Simulation summary

According to ωB97M-V/C-PCM//B3LYP-D4, the aqueous cleavage of the Si-Si bond of Si(SiH3)(OH)2-SiH3 (a cluster model of silicon) by F⁻ (2 further explicit waters, etchant at 1 mol/L, associative path) (remark: this method missed its lab check) has a G(reactant complex) − G(separated reactants) at 25 °C of -1.7 kJ/mol, a ΔG_TS1 relative to the sum of the isolated reactants (Si–F bond making, T = 25 °C) of 25.3 kJ/mol, a ΔG(INT1, adduct) at 25 °C relative to separated reactants of 7.9 kJ/mol, a G(TS2) − G(separated reactants) for the Si–Si bond-breaking step at 25 °C of 19.6 kJ/mol, a relative Gibbs energy ΔG of INT2 (bond cleaved, incoming group bound to the central atom, 25 °C, separated reactants as zero) of -3.4 kJ/mol and a Gibbs free energy change at 25 °C from the isolated reactants to the third transition state (transfer of hydrogen) of -1.4 kJ/mol.
At the LC-ωPBE-D3(BJ)/SMD//B3LYP-D4 level, hydrolysis of the In–As bond in the InAs cluster model In(OH)₂(H₂O)-AsH₂ by H2O in aqueous solution (neat H₂O, hydrolytic route, 4 added explicit H₂O) (remark: this method missed its lab check; includes the metal's uptake of water; the metal may hold too few waters) shows a G(reactant complex) − G(separated reactants) at 25 °C of -9.8 kJ/mol, a Gibbs free energy of the first transition state (H transfer) relative to the separated reactants at 25 °C of 73.6 kJ/mol, a G_rel of the intermediate (bond retained, no new ligand but H₂O on the metal, T = 25 °C, isolated reactants as zero) of 28.4 kJ/mol and a G_rel of the product complex (25 °C, reference: infinitely separated reactants) of 35.0 kJ/mol.
At the PBE0-D3(BJ)/SMD//B3LYP-D4 level, hydrolysis of the Si–Ge bond in the SiGe cluster model Si(GeH₃)(OH)₂-GeH₃ by H2O in aqueous solution (1 extra explicit H2O, pure water, direct path, no adduct) (remark: this method missed its lab check) shows a G(reactant complex) − G(separated reactants) at 25 °C of 8.7 kJ/mol, a G(TS1) − G(separated reactants) at 25 °C (forming Si–O and breaking Si–Ge with H transfer) of 89.1 kJ/mol, a ΔG of the intermediate vs. separated reactants (bond broken, new group bound to the center, 25 °C) of 80.9 kJ/mol, a Gibbs energy ΔG of transition state 2 (transfer of hydrogen) relative to the infinitely separated reactants at 25 °C of 82.0 kJ/mol and a G_rel of the product complex (25 °C, reference: infinitely separated reactants) of -70.4 kJ/mol.
At the ωB97M-V/C-PCM//B3LYP-D4 level, hydrolysis of the Ta–O bond in the Ta₂O₅ cluster model TaO(OH)₂-OTaO(OH)₂ by H2O in aqueous solution (neat H₂O, hydrolytic route, 2 added explicit H₂O) (remark: this method missed its lab check; includes the metal's uptake of water; the metal may hold too few waters; forms with a further bridge, which can be much lower, were left out) shows a G(reactant complex) − G(separated reactants) at 25 °C of -106.4 kJ/mol and a G_rel of the product complex (25 °C, reference: infinitely separated reactants) of -34.4 kJ/mol.
According to r2SCAN-D4/SMD//B3LYP-D4, Si–C bond cleavage in the SiC or SiCO cluster model SiF₃-CH₂CH₂SiH₃ by OH⁻ in aqueous solution (3 extra explicit H2O, [etchant] = 1 M, associative pathway) (remark: this method missed its lab check) has a G(reactant complex) − G(separated reactants) at 25 °C of 30.5 kJ/mol, a G(adduct intermediate) − G(separated reactants) at 25 °C of -45.8 kJ/mol, a relative Gibbs free energy of transition state 2 vs. separated reactants, Si–O bond forming, Si–C bond breaking and H transfer, at 25 °C of 79.3 kJ/mol and a G_rel of the product complex (25 °C, reference: infinitely separated reactants) of -152.3 kJ/mol.
According to ωB97M-V/C-PCM//B3LYP-D4, the aqueous cleavage of the Zn-Se bond of Zn(OH)(H2O)2-SeH (a cluster model of ZnSe) by HF (3 further explicit waters, etchant at 1 mol/L, a path on which the metal first binds the new group) (remark: this method missed its lab check; includes the metal's uptake of water; the metal may hold too few waters) has a G(reactant complex) − G(separated reactants) at 25 °C of -40.9 kJ/mol, a ΔG_TS1 relative to the sum of the isolated reactants (Zn–F bond making, T = 25 °C) of -22.1 kJ/mol, a ΔG(separated reactants → intermediate) at 25 °C, with the bond still intact and a new ligand other than water on the metal of -49.4 kJ/mol, a Gibbs free energy change ΔG on going from the separated reactants to the second TS (Zn–Se scission) at 25 °C of 14.2 kJ/mol and a G_rel of the product complex (25 °C, reference: infinitely separated reactants) of -5.0 kJ/mol.
According to PBE0-D3(BJ)/SMD//B3LYP-D4, HF-induced Si–Si bond scission in the silicon model cluster SiH(SiH₃)₂–SiH₃ in the aqueous phase (4 extra explicit H2O, [etchant] = 1 M, associative pathway) (remark: this method missed its lab check) has a G(reactant complex) − G(separated reactants) at 25 °C of 30.5 kJ/mol, a free energy of activation from the separated reactants to the first transition state at 25 °C (Si–F bond formation with 2 hydrogen transfers) of 87.9 kJ/mol, a G(adduct intermediate) − G(separated reactants) at 25 °C of 82.9 kJ/mol, a Gibbs free energy of TS2 (Si–Si cleavage and H transfer) relative to the separated reactants at 25 °C of 127.6 kJ/mol and a G_rel of the product complex (25 °C, reference: infinitely separated reactants) of -8.0 kJ/mol.
According to r2SCAN-D4/SMD//B3LYP-D4, the aqueous cleavage of the Ge-Ge bond of GeH(GeH3)2-GeH3 (a cluster model of germanium) by OH⁻ with N(CH3)4⁺ (3 further explicit waters, etchant at 1 mol/L, its parts already together, direct path with no adduct) (remark: this method missed its lab check) has a G(reactant complex) − G(separated reactants) at 25 °C of 30.2 kJ/mol, a ΔG of the intermediate vs. separated reactants (bond broken, new group bound to the center, 25 °C) of 82.8 kJ/mol, a Gibbs energy ΔG of transition state 2 (transfer of hydrogen) relative to the infinitely separated reactants at 25 °C of 92.7 kJ/mol and a G_rel of the product complex (25 °C, reference: infinitely separated reactants) of 43.1 kJ/mol.
According to LC-ωPBE-D3(BJ)/SMD//B3LYP-D4, the aqueous cleavage of the Ge-Si bond of Ge(SiH3)(OH)2-SiH3 (a cluster model of SiGe) by HF (2 further explicit waters, etchant at 1 mol/L, direct path with no adduct) (remark: this method missed its lab check) has a G(reactant complex) − G(separated reactants) at 25 °C of 21.3 kJ/mol, a Gibbs energy of the first transition state relative to the separated reactants (Ge-F forms, Ge-Si breaks and 2 H transfers, 25 °C) of 174.0 kJ/mol, a ΔG of the intermediate vs. separated reactants (bond broken, new group bound to the center, 25 °C) of 159.6 kJ/mol, a G_rel of the 2nd TS (2 H transfers, T = 25 °C, zero at isolated reactants) of 158.8 kJ/mol and a G_rel of the product complex (25 °C, reference: infinitely separated reactants) of -12.4 kJ/mol.
At the ωB97M-V/SMD//B3LYP-D4 level, the aqueous cleavage of the Ti-N bond of Ti(OOH)(OH)2-NHTi(OH)3 (a cluster model of titanium nitride in peroxide) by HF (3 additional explicit waters, etchant concentration 1 mol/L, via initial coordination of the entering group to the metal) (remark: this method missed its lab check; includes the metal's uptake of water; the metal may hold too few waters; forms with a further bridge, which can be much lower, were left out) shows a G(reactant complex) − G(separated reactants) at 25 °C of -20.0 kJ/mol, a ΔG_TS1 relative to the sum of the isolated reactants (Ti–F bond making, T = 25 °C) of -7.1 kJ/mol, a ΔG(separated reactants → intermediate) at 25 °C, with the bond still intact and a new ligand other than water on the metal of -43.6 kJ/mol, a Gibbs free energy change ΔG on going from the separated reactants to the second TS (Ti–N scission) at 25 °C of -19.7 kJ/mol and a G_rel of the product complex (25 °C, reference: infinitely separated reactants) of -127.5 kJ/mol.
According to PBE0-D3(BJ)/SMD//B3LYP-D4, the aqueous cleavage of the Si-O bond of Si(OH)3-OC2H5 (a cluster model of deposited SiO2) by water (helped by H3PO4) (3 further explicit waters, etchant at 1 mol/L, associative path) (remark: this method missed its lab check) has a G(reactant complex) − G(separated reactants) at 25 °C of 13.4 kJ/mol, a ΔG(INT1, adduct) at 25 °C relative to separated reactants of 67.3 kJ/mol, a Gibbs energy ΔG of transition state 2 (transfer of hydrogen) relative to the infinitely separated reactants at 25 °C of 63.0 kJ/mol, a Gibbs energy ΔG of the 2nd intermediate (addition complex) relative to the infinitely separated reactants at 25 °C of 64.8 kJ/mol and a G_rel of the product complex (25 °C, reference: infinitely separated reactants) of -0.4 kJ/mol.
At the LC-ωPBE-D3(BJ)/SMD//B3LYP-D4 level, Zn–O cleavage by HCl(aq) in Zn(OH)(H₂O)₂–OZn(OH)(H₂O)₂ (In, Ga, Zn or Sn oxide model cluster, e.g. for IGZO or ITO) (microsolvated by 3 additional H2O, c(preassociated etchant) = 1 mol/L, entering ligand first adds to the metal center) (remark: this method missed its lab check; includes the metal's uptake of water; the metal may hold too few waters; forms with a further bridge, which can be much lower, were left out) shows a G(reactant complex) − G(separated reactants) at 25 °C of -56.2 kJ/mol and a Gibbs free energy change ΔG on going from the separated reactants to the second TS (Zn–O scission) at 25 °C of -42.7 kJ/mol.
At the PBE0-D3(BJ)/SMD//B3LYP-D4 level, the Ge–Ge bond-breaking reaction of NH₄⁺/HF₂⁻ with GeH(GeH₃)(OH)-GeH₃, a cluster model for germanium, in water (microsolvated by 3 additional H2O, c(preassociated etchant) = 1 mol/L, direct path without an adduct) (remark: this method missed its lab check) shows a G(reactant complex) − G(separated reactants) at 25 °C of 16.6 kJ/mol, a ΔG(TS) relative to separated reactants (Ge–F formation, Ge–Ge scission, H transfer, 25 °C) of 139.2 kJ/mol and a G_rel of the product complex (25 °C, reference: infinitely separated reactants) of 21.9 kJ/mol.
At the r2SCAN-D4/SMD//B3LYP-D4 level, the aqueous cleavage of the Si-H bond of Si-H at a corner of a ten-atom cage cut from silicon and capped with H, as on a (111) face (a cluster model of silicon) by water (helped by H3PO4) (3 extra explicit H2O, [etchant] = 1 M, associative pathway) (remark: this method missed its lab check) shows a G(reactant complex) − G(separated reactants) at 25 °C of 24.9 kJ/mol, a G(adduct intermediate) − G(separated reactants) at 25 °C of 134.5 kJ/mol, a G_rel of TS2 (Si-H scission, 2 H transfers, T = 25 °C, isolated reactants as zero) of 132.2 kJ/mol and a G_rel of the product complex (25 °C, reference: infinitely separated reactants) of -19.6 kJ/mol.
At the LC-ωPBE-D3(BJ)/SMD//B3LYP-D4 level, the aqueous cleavage of the Si-O bond of Si(C6H5)(OH)2-OSiH3 (a cluster model of a low-k film or a silane's monolayer) by water (helped by H3PO4) (3 further explicit waters, etchant at 1 mol/L, associative path) (remark: this method missed its lab check) shows a G(reactant complex) − G(separated reactants) at 25 °C of 22.2 kJ/mol, a ΔG_TS1 relative to the sum of the isolated reactants (Si–O bond making, T = 25 °C) of 72.4 kJ/mol, a ΔG(INT1, adduct) at 25 °C relative to separated reactants of 61.3 kJ/mol, a Gibbs energy ΔG of the 2nd intermediate (addition complex) relative to the infinitely separated reactants at 25 °C of 80.5 kJ/mol and a G_rel of the product complex (25 °C, reference: infinitely separated reactants) of 34.3 kJ/mol.
At the PBE0-D3(BJ)/SMD//B3LYP-D4 level, the aqueous oxidation of the Si-H bond of Si(SiH3)3-H (a cluster model of silicon) by HO2⁻ (4 further explicit waters, etchant at 1 mol/L, multistep oxidation) (remark: this method missed its lab check) shows a G(reactant complex) − G(separated reactants) at 25 °C of 33.9 kJ/mol, a ΔG_TS1 relative to the sum of the isolated reactants (Si–O bond making, T = 25 °C) of 43.7 kJ/mol, a G(adduct intermediate) − G(separated reactants) at 25 °C of 31.8 kJ/mol, a TS2 free energy at 25 °C referenced to infinitely separated reactants (H-O bond making, Si-H and O-O bond breaking) of 81.5 kJ/mol and a G_rel of the product complex (25 °C, reference: infinitely separated reactants) of -400.8 kJ/mol.
At the ωB97M-V/SMD//B3LYP-D4 level, the GeH(GeH₃)₂-GeH₃ germanium cluster model with its Ge-Ge bond oxidized by H₂O₂ and HF in aqueous solution (one-step oxidation mechanism, with 3 additional explicit waters, etchant as a preformed complex at 1 M) (remark: this method missed its lab check) shows a G(reactant complex) − G(separated reactants) at 25 °C of 20.2 kJ/mol and a G_rel of the product complex (25 °C, reference: infinitely separated reactants) of -328.1 kJ/mol.
At the LC-ωPBE-D3(BJ)/SMD//B3LYP-D4 level, OH⁻-induced rupture of the Si–Si bond in the model SiGe cluster Si(OH)₃-Si(SiH₃)(GeH₃)₂ in water (3 extra explicit H2O, [etchant] = 1 M, associative pathway) (remark: this method missed its lab check) shows a G(reactant complex) − G(separated reactants) at 25 °C of -12.3 kJ/mol, a G(TS1) − G(separated reactants) for Si–O bond formation with H transfer at 25 °C of 42.1 kJ/mol, a ΔG(INT1, adduct) at 25 °C relative to separated reactants of 13.8 kJ/mol, a relative Gibbs energy ΔG of INT2 (bond cleaved, incoming group bound to the central atom, 25 °C, separated reactants as zero) of -24.5 kJ/mol, a Gibbs free energy change at 25 °C from the isolated reactants to the third transition state (transfer of hydrogen) of -8.2 kJ/mol and a G_rel of the product complex (25 °C, reference: infinitely separated reactants) of -92.7 kJ/mol.
According to ωB97M-V/SMD//B3LYP-D4, the aqueous cleavage of the Si-O bond of Si(OH)F2-OH by HO2⁻ (keeping its O-O bond) (3 extra explicit H2O, [etchant] = 1 M, associative pathway) (remark: this method missed its lab check) has a G(reactant complex) − G(separated reactants) at 25 °C of -33.0 kJ/mol, a ΔG_TS1 relative to the sum of the isolated reactants (Si–O bond making, T = 25 °C) of 8.8 kJ/mol, a G(adduct intermediate) − G(separated reactants) at 25 °C of -38.1 kJ/mol, a ΔG‡ of the second TS (Si–O scission with H transfer, 25 °C) measured from the separated reactants of 36.9 kJ/mol and a G_rel of the product complex (25 °C, reference: infinitely separated reactants) of -9.6 kJ/mol.
At the PBE0-D3(BJ)/SMD//B3LYP-D4 level, Si-O bond breaking by F⁻ in the water-solvated Si(CH₃)(OH)₂-OSiH₃ cluster model of a low-dielectric-constant organosilicate (4 extra explicit H2O, [etchant] = 1 M, associative pathway) (remark: this method missed its lab check) shows a G(reactant complex) − G(separated reactants) at 25 °C of 7.7 kJ/mol, a ΔG_TS1 relative to the sum of the isolated reactants (Si–F bond making, T = 25 °C) of 47.3 kJ/mol, a G(adduct intermediate) − G(separated reactants) at 25 °C of 44.4 kJ/mol, a Gibbs free energy change ΔG on going from the separated reactants to the second TS (Si–O scission) at 25 °C of 63.3 kJ/mol and a G_rel of the product complex (25 °C, reference: infinitely separated reactants) of 21.7 kJ/mol.
At the DLPNO-CCSD(T)/CBS//B3LYP-D4 plus ωB97M-V/SMD solvation level, water attack on the SiN_x model cluster Si(NH₂)₃-NH₂ in the aqueous phase with rupture of the Si–N bond (associative pathway in pure water, 4 extra explicit H2O) (remark: this method missed its lab check) shows a G(reactant complex) − G(separated reactants) at 25 °C of 14.2 kJ/mol, a ΔG_TS1 relative to the sum of the isolated reactants (Si–O bond making, T = 25 °C) of 84.6 kJ/mol, a ΔG(INT1, adduct) at 25 °C relative to separated reactants of -5.3 kJ/mol, a Gibbs energy ΔG of the 2nd intermediate (addition complex) relative to the infinitely separated reactants at 25 °C of -4.0 kJ/mol, a Gibbs free energy change ΔG on going from the separated reactants to the second TS (Si–N scission) at 25 °C of 0.5 kJ/mol and a G_rel of the product complex (25 °C, reference: infinitely separated reactants) of -68.9 kJ/mol.
According to PBE0-D3(BJ)/SMD//B3LYP-D4, the oxidation of the Si-H bond of SiH₃-H by H₂O₂ in aqueous HCl (one-step oxidation mechanism, with 3 additional explicit waters, etchant as a preformed complex at 1 M) (remark: this method missed its lab check) has a G(reactant complex) − G(separated reactants) at 25 °C of 26.9 kJ/mol, a TS free energy vs. isolated reactants (Si-O and H-O made, Si-H and O-O broken, with H transfer) at 25 °C of 134.9 kJ/mol and a G_rel of the product complex (25 °C, reference: infinitely separated reactants) of -409.7 kJ/mol.
At the ωB97M-V/C-PCM//B3LYP-D4 level, HF₂⁻-mediated Ge–Si bond breaking with NH₄⁺ participation in the SiGe model compound GeH₃-SiH₃ in water (microsolvated by 3 additional H2O, c(preassociated etchant) = 1 mol/L, direct path without an adduct) (remark: this method missed its lab check) shows a G(reactant complex) − G(separated reactants) at 25 °C of 41.4 kJ/mol, a Gibbs energy of activation Δ‡G at 25 °C referenced to the separated reactants (Ge–F bond making, Ge–Si bond breaking, hydrogen transfer) of 170.5 kJ/mol and a G_rel of the product complex (25 °C, reference: infinitely separated reactants) of 15.6 kJ/mol.
At the r2SCAN-D4/SMD//B3LYP-D4 level, the aqueous oxidation of the Si-Si bond of SiH3-SiH3 (a cluster model of silicon) by H2O2 with HCl (3 extra waters included explicitly, relative to the preassociated etchant at 1 M, multistep oxidation path) (remark: this method missed its lab check) shows a G(reactant complex) − G(separated reactants) at 25 °C of 33.8 kJ/mol, a G(adduct intermediate) − G(separated reactants) at 25 °C of 127.7 kJ/mol and a G_rel of the product complex (25 °C, reference: infinitely separated reactants) of -465.8 kJ/mol.
According to LC-ωPBE-D3(BJ)/SMD//B3LYP-D4, the aqueous cleavage of the Si-O bond of the silicon oxynitride cluster model Si(NH₂)₂(OH)-OSiH₃ by F⁻ with NH₄⁺ (with 3 extra water molecules treated explicitly, 1 mol L⁻¹ preassembled etchant, via an associative pathway) (remark: this method missed its lab check) has a G(reactant complex) − G(separated reactants) at 25 °C of 19.3 kJ/mol, a G(TS1) − G(separated reactants) for Si–O bond formation with H transfer at 25 °C of 61.6 kJ/mol, a ΔG(INT1, adduct) at 25 °C relative to separated reactants of 1.6 kJ/mol, a Gibbs energy ΔG of transition state 2 (transfer of hydrogen) relative to the infinitely separated reactants at 25 °C of 28.5 kJ/mol, a Gibbs energy ΔG of the 2nd intermediate (addition complex) relative to the infinitely separated reactants at 25 °C of -6.5 kJ/mol and a Gibbs free energy of TS3 (Si-F bond formation) relative to the separated reactants at 25 °C of 26.5 kJ/mol.
At the PBE0-D3(BJ)/SMD//B3LYP-D4 level, germanium Ge-Ge bond oxidation (aqueous, oxidizer H₂SO₅, cluster model GeH₂(OH)-GeH₃) (3 extra waters included explicitly, relative to the preassociated etchant at 1 M, multistep oxidation path) (remark: this method missed its lab check) shows a G(reactant complex) − G(separated reactants) at 25 °C of 0.5 kJ/mol, a ΔG_TS1 relative to the sum of the isolated reactants (Ge–O bond making, T = 25 °C) of 28.0 kJ/mol, a ΔG(INT1, adduct) at 25 °C relative to separated reactants of 19.8 kJ/mol, a Gibbs energy ΔG of transition state 2 (transfer of hydrogen) relative to the infinitely separated reactants at 25 °C of 19.6 kJ/mol, a Gibbs energy ΔG of the 2nd intermediate (addition complex) relative to the infinitely separated reactants at 25 °C of 11.2 kJ/mol and a Gibbs energy of the third transition state relative to the separated reactants (2 Ge-O bonds form, Ge-Ge breaks, O-O breaks and H transfer, 25 °C) of 94.2 kJ/mol.
At the r2SCAN-D4/SMD//B3LYP-D4 level, Si–O bond cleavage in Si(OH)₂F-OSi(OH)₃ (a cluster model of SiO₂) by H₃PO₄ together with H₃O⁺ in aqueous solution (with 3 extra water molecules treated explicitly, 1 mol L⁻¹ preassembled etchant, via an associative pathway) (remark: this method missed its lab check) shows a G(reactant complex) − G(separated reactants) at 25 °C of 4.2 kJ/mol, a ΔG_TS1 relative to the sum of the isolated reactants (Si–O bond making, T = 25 °C) of 47.6 kJ/mol, a ΔG(INT1, adduct) at 25 °C relative to separated reactants of 31.8 kJ/mol, a Gibbs energy ΔG of transition state 2 (transfer of hydrogen) relative to the infinitely separated reactants at 25 °C of 54.1 kJ/mol, a Gibbs energy ΔG of the 2nd intermediate (addition complex) relative to the infinitely separated reactants at 25 °C of 53.7 kJ/mol and a Gibbs free energy of TS3 (Si-O bond cleavage) relative to the separated reactants at 25 °C of 55.0 kJ/mol.
At the PBE0-D3(BJ)/SMD//B3LYP-D4 level, the aqueous cleavage of the Si-As bond of SiH2(OH)-AsH2 (a cluster model of arsenic-doped silicon) by acid hydrolysis with H3O⁺ (3 further explicit waters, etchant at 1 mol/L, associative path) (remark: this method missed its lab check; probably too high, as the hydronium must stay beside the bond) shows a G(reactant complex) − G(separated reactants) at 25 °C of 25.1 kJ/mol, a Gibbs energy of the first transition state relative to the separated reactants, 2 H transfers, 25 °C of 73.9 kJ/mol, a G(INT1) − G(separated reactants) at 25 °C with the bond intact of 61.1 kJ/mol, a Gibbs energy ΔG of the 2nd intermediate (addition complex) relative to the infinitely separated reactants at 25 °C of 43.8 kJ/mol and a G_rel of the product complex (25 °C, reference: infinitely separated reactants) of -22.0 kJ/mol.
According to r2SCAN-D4/SMD//B3LYP-D4, the aqueous cleavage of the Si-Si bond of SiH2(SiH3)-SiH3 (a cluster model of silicon) by HF (4 further explicit waters, etchant at 1 mol/L, direct path with no adduct) (remark: this method missed its lab check) has a G(reactant complex) − G(separated reactants) at 25 °C of 30.2 kJ/mol, a ΔG_TS vs. isolated reactants (Si–F formation + Si–Si scission + 3 H transfers, T = 25 °C) of 106.0 kJ/mol and a G_rel of the product complex (25 °C, reference: infinitely separated reactants) of -29.5 kJ/mol.
According to ωB97M-V/SMD//B3LYP-D4, the cleavage of the Al–N bond by HBr in water for the AlCl₂(H₂O)-NH₂ cluster model of AlN (microsolvated by 3 additional H2O, c(preassociated etchant) = 1 mol/L, entering ligand first adds to the metal center) (remark: this method missed its lab check; includes the metal's uptake of water; the metal may hold too few waters) has a G(reactant complex) − G(separated reactants) at 25 °C of -42.9 kJ/mol, a ΔG_TS1 relative to the sum of the isolated reactants (Al–Br bond making, T = 25 °C) of -8.7 kJ/mol, a ΔG(separated reactants → intermediate) at 25 °C, with the bond still intact and a new ligand other than water on the metal of -11.8 kJ/mol, a ΔG‡ of the second TS (Al–N scission with H transfer, 25 °C) measured from the separated reactants of 50.1 kJ/mol and a G_rel of the product complex (25 °C, reference: infinitely separated reactants) of -9.8 kJ/mol.
According to PBE0-D3(BJ)/SMD//B3LYP-D4, Si–Si bond cleavage in SiH₂(OH)-SiH₃ (a cluster model of silicon) via acid hydrolysis with aqueous H₃O⁺ (3 extra explicit H2O, [etchant] = 1 M, direct route, no adduct) (remark: this method missed its lab check; probably too high, as the hydronium must stay beside the bond) has a G(reactant complex) − G(separated reactants) at 25 °C of 25.1 kJ/mol, a ΔG_TS vs. isolated reactants (Si–O formation + Si–Si scission + 3 H transfers, T = 25 °C) of 150.7 kJ/mol and a G_rel of the product complex (25 °C, reference: infinitely separated reactants) of -51.5 kJ/mol.
According to PBE0-D3(BJ)/SMD//B3LYP-D4, aq. HO₂⁻ oxidation of Ge(OH)F₂-SiH₃ (Ge-Si bond, cluster model for SiGe) (with 3 extra water molecules treated explicitly, 1 mol L⁻¹ etchant, oxidation via a multistep mechanism) (remark: this method missed its lab check) has a G(reactant complex) − G(separated reactants) at 25 °C of -14.6 kJ/mol, a free energy of activation from the separated reactants to the first transition state at 25 °C (Ge–O bond formation with 2 hydrogen transfers) of 12.5 kJ/mol, a ΔG(INT1, adduct) at 25 °C relative to separated reactants of 12.0 kJ/mol, a ΔG(INT2) vs. separated reactants (bond broken, site left vacant, 25 °C) of -90.0 kJ/mol, a Gibbs energy of the third transition state relative to the separated reactants (2 Ge-O bonds form and O-O breaks, 25 °C) of -38.1 kJ/mol and a G_rel of the product complex (25 °C, reference: infinitely separated reactants) of -486.2 kJ/mol.